Simulation summary

## amorphous InGaZnO4, O atom (bonded to 1 Ga and 2 Zn; 2.84 Å from the defect) at interstitial H (charge -1; as H on metal; nearest metals Ga at 1.6 Å, In at 2.1 Å, In at 2.7 Å, Zn at 3.3 Å and In at 3.4 Å)
HSE06 on r2SCAN geometries results
remark: such values missed their lab check; a learned potential made the glass; usually not the lowest form at this charge
¹⁷O quadrupolar coupling constant C_Q: 5.54 MHz